First-principles data

•N≡Ga3 dangling bond with an added F, near the interface of Al2O3 on GaN(0001), 1.2 Å into the GaN from interface 2, the N face, (000-1), of GaN against Al2O3; hybrid DFT (HSE06) (remark: one site in one model; the site was built around H, so may be tight; a lower structure may be missing; the passivant doesn't stay bonded at the defect; the defect moves or rebonds away from this site; its depth differs with its charge; not checked against measurements); E_bind(F) w.r.t. F_i 5.1 Å into GaN, positive if bound, EF = E_midgap of GaN 2.73 eV; F binding energy, interstitial reference 5.1 Å into the GaN (positive = bound), n-type limit with EF at the GaN CBM 2.65 eV